Computed values

crystal, symmetry, theory, remark, result
tetragonal SnNiAg₂, P4/nmm, HSE06, doubtful: it relaxed to a cell whose proportions differ from the given one's by over 8%, "C33 104.0 GPa; C44 38.90 GPa; Poisson's ratio (Hill) 0.396; speed of sound (longitudinal, polycrystalline) 3.677 km/s; transverse elastic wave velocity in the polycrystal 1.525 km/s; Debye temperature from elastic constants 201.1 K"
rhombohedral Ni₄Ca₄Si₃Ge, R3, PBEsol, -, ΔE_f -0.57 eV atom⁻¹